Calculated properties

When ScGa2AlN4 (P3m1) (+2.4% biaxial strain in the (0001) plane) is calculated with LDA, the calculated lowest direct bandgap is 2.172 eV.